DFT results

When the reaction Mo((CH3)3CN)2Cl* + Al(CH3)3Cl* → Mo((CH3)3CN)2(CH3)Cl* + Al(CH3)2Cl* on Mo(110) is calculated with harmonic transition-state theory on RPBE//rev-vdW-DF2 (remark: a ligand is bound by another atom than usual; the path may rise further; only an estimate, as no saddle converged; further bonds break past the saddle), the log10(k<sub>rev</sub>/s⁻¹) at 300 °C, per site at unit coverages is 2.6.

When the reaction Ru(EtCp)(dmpd)* + H* → Ru(EtCp)* + Hdmpd* on Ru(10-15) (Hdmpd: 2,4-dimethyl-1,3-pentadiene, dmpd: 2,4-dimethylpentadienyl) is calculated with harmonic transition-state theory on rev-vdW-DF2 (remark: this method missed its lab check on barriers; an adsorbate's ring lies on the surface, and has nearly left its metal; the barrier may be far too high, as the path may not begin at the reactant's lowest pose; only an estimate, as no saddle converged), the log10(k<sub>rev</sub>/s⁻¹) at 300 °C, per site at unit coverages is -16.3.

We ran harmonic transition-state theory on RPBE//rev-vdW-DF2 on the reaction Si<sub>3</sub>H<sub>8</sub>* → SiH<sub>3</sub>SiH<sub>2</sub>SiH<sub>2</sub>* + H* on Co/Si-terminated CoSi(100) precovered with 1.9 (EtCp) per nm² (1.56 nm² cell) (remark: the barrier may be too low, as DFT didn't follow the whole path) and found that its log10(k<sub>rev</sub>/s⁻¹) at 300 °C, per site at unit coverages is 8.1 and its log10 of the reactive sticking coefficient at 300 °C, neglecting site blocking by the layer is 0.0.

When *AlH(CH<sub>3</sub>)<sub>2</sub>Cl + *Cu → *Al(CH<sub>3</sub>)<sub>2</sub>Cl + *CuH on CuAl<sub>2</sub>(101) (θ phase, Al/Cu-terminated) is calculated with harmonic transition-state theory on RPBE//rev-vdW-DF2 (remark: the saddle has no imaginary mode on a rigid slab), the log10(k<sub>rev</sub>/s⁻¹) at 300 °C, per site at unit coverages is 9.1.